Computed values

According to vdW-DF-C09, an Ag-on-Li substitution (Ag_Li) (site 1 of 2) in Al1 Cu1 Li6 (P-6m2) (dopant: Ag, 16.7%) has a DOS within ~0.4 eV of EF of 0.339 states/eV per atom. According to PBE+D3(BJ), MoReS3Se (P3m1) (remark: doubtful: the cell's symmetry or starting geometry may have kept it from a lower structure) has a DOS within ~0.4 eV of EF of 0.378 states/eV per atom. At the rev-vdW-DF2 level, a neutral Hf antisite on the Zr site (Hf_Zr) in Hf1 Se3 Te1 Zr1 (P3m1) (24 atoms/cell) shows a DOS within ~0.4 eV of EF of 0.204 states/eV per atom. According to DFT (PBE), a Zn-on-In substitution (Zn_In) in ordered In0.5Ga0.5Bi (R-3m) (1 out of 7) has a DOS within ~0.4 eV of EF of 0.581 states/eV per atom. According to PBEsol+D3(BJ), Ge substituting for Sb (site 4 of 4) in In5PSb4 (R3m) (1 in 12) (remark: doubtful) has a DOS within ~0.4 eV of EF of 0.139 states/eV per atom. At the DFT (PBEsol) level, Al2Pd3 (I4/mmm) shows a DOS within ~0.4 eV of EF of 0.339 states/eV per atom. At the DFT (PBE) level, ordered W0.25Mo0.75N (P-6m2) shows a DOS within ~0.4 eV of EF of 0.381 states/eV per atom. At the DFT (LDA) level, the neutral Se vacancy (V_Se) (site 2 of 2) in Mo1 Se2 Te2 Zr1 (Pm) (24 atoms/cell) shows a DOS within ~0.4 eV of EF of 0.537 states/eV per atom. At the DFT (PBE) level, B substituting for Ni in Co3NiAl4 (Im-3m) (1 in 4) shows a DOS within ~0.4 eV of EF of 0.514 states/eV per atom, a spin polarization P close to the Fermi level of 10.89 %, a net spin magnetic moment per cell of 3.48 μB and a largest local magnetic moment (spin contribution) of 0.315 μB. According to LAK, Ag substituting for Rh (14-fold site) in Li2ZrRh4Bi (R-3m) (25% Ag) has a DOS within ~0.4 eV of EF of 0.421 states/eV per atom. At the DFT (PBE) level, a S-on-N substitution (S_N) (site 2 of 2) in C1 N3 Zr4 (Cmmm) (1 out of 12) shows a DOS within ~0.4 eV of EF of 0.301 states/eV per atom. According to WC, TiTa2Co9 (Cmmm) has a DOS within ~0.4 eV of EF of 1.190 states/eV per atom. At the DFT (PBEsol) level, CsCl-type BeCo shows a DOS within ~0.4 eV of EF of 0.974 states/eV per atom, a spin polarization P close to the Fermi level of -39.13 % and a largest local magnetic moment (spin contribution) of 0.405 μB. According to AM05, Ta4NbVC2N4 (P3m1) has a DOS within ~0.4 eV of EF of 0.426 states/eV per atom. At the DFT (PBE) level, a Ti-on-Sc substitution (Ti_Sc) in Sc1 Si1 Zn1 (P-6m2) (dopant: Ti, 25%) shows a DOS within ~0.4 eV of EF of 0.433 states/eV per atom. According to DFT (PBEsol), Al2 N3 Ru1 (Pmmn) has a DOS within ~0.4 eV of EF of 0.320 states/eV per atom. According to DFT (PBEsol), the neutral Nb vacancy (V_Nb) in ordered Ta0.75Nb0.25C (I4/mmm) (32 atoms/cell) has a DOS within ~0.4 eV of EF of 0.306 states/eV per atom. At the DFT (PBE) level, a Fe-on-Co substitution (Fe_Co) in PtCoO2 delafossite (ε_biaxial = -2.25%, strain plane (0001) in the ordered-cell basis, Fe doping level 25%) shows a DOS within ~0.4 eV of EF of 0.412 states/eV per atom, a spin polarization P close to the Fermi level of -43.90 %, a net spin magnetic moment per cell of 0.608 μB and a largest local magnetic moment (spin contribution) of 0.690 μB. According to DFT (r2SCAN), an Ag-on-Cu substitution (Ag_Cu) in Al1 Cu1 Pt2 (P4/mmm) (dopant: Ag, 25%) has a DOS within ~0.4 eV of EF of 0.212 states/eV per atom. According to optB88-vdW, a Sr-on-Ba substitution (Sr_Ba) in Ba1 Sn5 (P6/mmm) (dopant: Sr, 16.7%) (remark: doubtful) has a DOS within ~0.4 eV of EF of 0.472 states/eV per atom. According to DFT (PBE), a Co-on-Ni substitution (Co_Ni) (6-fold site) in Fe1 La1 Ni4 (P-6m2) (dopant: Co, 12.5%) has a DOS within ~0.4 eV of EF of 1.166 states/eV per atom, a spin polarization P close to the Fermi level of -61.32 %, a net spin magnetic moment per cell of 9.185 μB and a largest local magnetic moment (spin contribution) of 2.681 μB. According to DFT (r2SCAN), Mo3 Re1 S8 (Pmm2) has a DOS within ~0.4 eV of EF of 0.228 states/eV per atom. According to DFT (PBE), the neutral Hf vacancy (V_Hf) in Hf1 N3 Ti1 Zr1 (P3m1) (24 atoms/cell) has a DOS within ~0.4 eV of EF of 0.313 states/eV per atom. At the AM05 level, PaIr3 (P4/mmm) (under +2.4% of biaxial strain in the (001) plane) shows a DOS within ~0.4 eV of EF of 0.563 states/eV per atom. At the DFT (LDA) level, a neutral Ge antisite on the Sn site (Ge_Sn) in C1 Ge2 Si2 Sn1 (Imm2) (30 atoms/cell) shows a DOS within ~0.4 eV of EF of 0.193 states/eV per atom. At the DFT (PBE) level, F substituting for N in rock-salt ZrN (Fm-3m) (1 in 16) shows a DOS within ~0.4 eV of EF of 0.333 states/eV per atom. According to DFT (LDA), Al2 Cu1 Ru1 (Cmme) has a DOS within ~0.4 eV of EF of 0.450 states/eV per atom. At the DFT (PBEsol) level, Hf1 Mo2 Si4 Ti1 (Pm) shows a DOS within ~0.4 eV of EF of 0.660 states/eV per atom. At the DFT (r2SCAN) level, a Pb-on-Ti substitution (Pb_Ti) (next to 1 C and 5 N) in C2 Hf3 N4 Ti3 (Cm) (1 out of 9) shows a DOS within ~0.4 eV of EF of 0.265 states/eV per atom. According to DFT (PBE), an Al-on-Si substitution (Al_Si) in Ge2 Pb1 Si1 (R3m) (1 out of 7) has a DOS within ~0.4 eV of EF of 0.158 states/eV per atom. At the LDA (VWN) level, a Ga-on-Pt substitution (Ga_Pt) in Fe1 Ni1 Pt1 (P3m1) (dopant: Ga, 25%) shows a DOS within ~0.4 eV of EF of 1.027 states/eV per atom, a spin polarization P close to the Fermi level of -35.83 %, a net spin magnetic moment per cell of 13.42 μB and a largest local magnetic moment (spin contribution) of 2.615 μB. According to DFT (PBEsol), the neutral Al vacancy (V_Al) in Al1 Re2 (I4/mmm) (27 atoms/cell) has a DOS within ~0.4 eV of EF of 0.470 states/eV per atom.